First-principles data

We ran r2SCAN+SOC on the tantalum vanadium silicide TaVSi [P4/nmm] and found that its atomic volume is 14.5 A^3/atom. We ran r2SCAN meta-GGA on AsB<sub>3</sub>P<sub>2</sub> [P3m1] and found that its atomic volume is 12.3 A^3/atom.